Formula  Case  Functional  Remark  Result
the gas-phase addition WO2Cl2 + SiH4 → W(SiH3O)(OH)Cl2  -  PW6B95-D3(BJ)//ωB97X-D3(BJ)  not checked against measurements; strong spin-orbit coupling is left out  298 K reaction enthalpy 19.8 kJ/mol
gas-phase reaction Si(vinyl)(OMe)3 → SiH(OMe)3 + C2H2  -  ωB97M-V//PBE0-D3(BJ)  not checked against measurements  ΔH_298K for the reaction 188.7 kJ/mol; ΔG (298 K, 1 bar) 143 kJ/mol; ΔG (500 K, 1 bar) 112 kJ/mol; ΔG (700 K, 1 bar) 80 kJ/mol
gas-phase conversion of TiBr4 to Ti(SiCl3)Br3 via silylation by Si2Cl6 with release of SiBrCl3  -  CCSD(T)//ωB97X-D3(BJ)  not checked against measurements  298 K reaction enthalpy 73.1 kJ/mol
gas-phase reaction SiH3(NH2) → SiH2 + NH3  -  CCSD(T)//PBE0-D3(BJ)  not checked against measurements  ΔH_298K for the reaction 266.9 kJ/mol
the gas-phase ligand exchange CuI + Si2H6 → CuH + SiH3SiH2I  -  PW6B95-D3(BJ)//ωB97X-D3(BJ)  not checked against measurements  298 K reaction enthalpy 85.0 kJ/mol
bimolecular gas-phase abstraction step H + Si(OCH3)4 → Si(OCH2)(OCH3)3 + H2  -  ωB97M-V//ωB97X-D3(BJ)  -  298 K reaction enthalpy -27.0 kJ/mol; Gibbs free energy change for the reaction at 100 °C and 1 bar -39.2 kJ/mol; Gibbs free energy change for the reaction at 200 °C and 1 bar -43.0 kJ/mol; Gibbs free energy change for the reaction at 300 °C and 1 bar -47.1 kJ/mol; Gibbs free energy change for the reaction at 400 °C and 1 bar -51.3 kJ/mol
gas-phase reaction MoEt5 → MoHEt4 + C2H4  -  ωB97M(2)//PBE0-D3(BJ)  not checked against measurements  ΔH_298K for the reaction 86.1 kJ/mol
gas-phase insertion Ti(N(CH3)2)2Cl2 + SiH2 → Ti(N(CH3)2)2(SiH2Cl)Cl  -  PW6B95-D3(BJ)//ωB97X-D3(BJ)  the same calculation in ωB97M-V missed its lab check on transition metals' reaction enthalpies  298 K reaction enthalpy -155.8 kJ/mol
gas-phase reaction MgI2 + H2O → MgI(OH) + HI  -  r2SCAN-D4//PBE0-D3(BJ)  not checked against measurements  ΔH_298K for the reaction 78.1 kJ/mol
the gas-phase protolysis Si(CH3)3(N(CH3)2) + HCl → SiCl(CH3)2(N(CH3)2) + CH4  -  PBE0-D3(BJ)//ωB97X-D3(BJ)  -  298 K reaction enthalpy -122.1 kJ/mol
gas-phase reaction SnCl3(NHtBu) → SnCl3(NH2) + Me2C=CH2  -  PBE0-D3(BJ)  not checked against measurements  ΔH_298K for the reaction 77.8 kJ/mol; reaction entropy ΔSr (298 K, 1 bar) 194 J/(mol K)
gas-phase reaction cyclo[CHCHCHCHCHCHCHCH] → cyclo[CCHCHCHCHCHCHCH] + H  -  PBE0-D3(BJ)  -  ΔH_298K of reaction 380.9 kJ/mol; reaction entropy ΔS at T = 298 K and p = 1 bar 131 J/(mol K)
gas-phase reaction Zr(NiPr2)4 → ZrH(NiPr2)3 + iPrN=CMe2  -  r2SCAN-D4//PBE0-D3(BJ)  not checked against measurements  ΔH_298K for the reaction 122.1 kJ/mol
gas-phase reaction MoO2Cl2 + N2H4 → MoO2(NH2NH)Cl + HCl  -  PBE0-D3(BJ)//ωB97X-D3(BJ)  the same calculation in ωB97M-V missed its lab check on transition metals' reaction enthalpies  298 K reaction enthalpy 14.0 kJ/mol
the gas-phase protolysis Hf(CH3O)4 + HCl → Hf(CH3O)3Cl + CH3OH  -  PBE0-D3(BJ)//ωB97X-D3(BJ)  the same calculation in ωB97M-V missed its lab check on transition metals' reaction enthalpies  298 K reaction enthalpy -40.4 kJ/mol
gas-phase abstraction Ir(acac)(cod) + OH → Ir(CH3C(O)CHC(CH2)O)(cod) + H2O  acac: acetylacetonate, cod: 1,5-cyclooctadiene  ωB97M-V//ωB97X-D3(BJ)  this method missed its lab check on transition metals' reaction enthalpies  298 K reaction enthalpy -94.9 kJ/mol; Gibbs free energy change for the reaction at 100 °C and 1 bar -97.9 kJ/mol; Gibbs free energy change for the reaction at 200 °C and 1 bar -99.1 kJ/mol; Gibbs free energy change for the reaction at 300 °C and 1 bar -100.4 kJ/mol; Gibbs free energy change for the reaction at 400 °C and 1 bar -101.7 kJ/mol